[r²SCAN] Hf5Sb (C2/m): unscreened plasma energy of free electrons = 2.82 eV, least unscreened plasma energy over polarisations = 2.60 eV, lowest plasmon = 17.13 eV, sunlight absorbed by an opaque piece = 44 %, daylight through a 10 nm film = 25 %, width of hyperbolic range = 0.00 eV
[r²SCAN+rVV10] C20H18 (C2, no. 5): hole mass (along b) = 1.6 m_e, hole mass (along [101]) = 6.3 m_e
[r²SCAN] GaZr4C2 (Cmcm, no. 63): electrons per atom (filled shells, Zr 4d) = 2.9, band centre from the Fermi level (filled shells, Zr 4d) = -2.23 eV, electrons per atom (filled shells, Ga 4s) = 1.2, band centre from the Fermi level (filled shells, Ga 4s) = -6.53 eV, electrons per atom (filled shells, Ga 4p) = 2.5, band centre from the Fermi level (filled shells, Ga 4p) = -1.90 eV
[r²SCAN] AgCu4Sr2Ge3 (P-4m2, no. 115): unscreened plasma energy of free electrons = 4.36 eV, least unscreened plasma energy over polarisations = 2.65 eV, lowest plasmon = 13.10 eV, plasmonic quality −ε1/ε2 at 633 nm = 0.49, sunlight absorbed by an opaque piece = 39 %, daylight through a 10 nm film = 37 %
[r²SCAN] Sc3RuCu2 (P4/mmm): absorption of a small sphere in water (400 to 700 nm) = 21 μm²/μm³, absorption of a small sphere in water (700 to 1350 nm) = 7.9 μm²/μm³
[r²SCAN with spin–orbit coupling] Fe2Pd9Cu (P4/mmm): magnetic anisotropy constant = -0.33 MJ/m³, magnetic anisotropy energy = -0.17 meV per magnetic atom, spin magnetisation = 0.65 T
[r²SCAN] PtCo5Ti6 (Immm, no. 71): elastic constant (C44) = 88.9 GPa, elastic constant (C55) = 75.8 GPa, elastic constant (C66) = 88.7 GPa
[r²SCAN] IrNi2Y6 (Immm, no. 71): mean Bader charge (Y) = 1.13 e, mean Bader charge (Ni) = -1.83 e, mean Bader charge (Ir) = -3.14 e